- layer of atomic fluorine on the (111) surface of platinum, F areal density 4.2 atoms nm⁻²: rev-vdW-DF2 (remark: this method missed its lab check on pure metals) mean adsorption energy per F atom, F taken from gaseous HF minus ½ H2, negative if exothermic 0.75 eV
- a layer of atomic F on the Si-terminated NiSi2(111) surface, 9.8 F atoms/nm²: RPBE on rescaled rev-vdW-DF2 geometries (remark: the same calculation in rev-vdW-DF2 missed its lab check on pure metals; metastable, as a structure with another adatom moved lies lower) mean adsorption energy per F atom, F taken from gaseous HF minus ½ H2, negative if exothermic -0.97 eV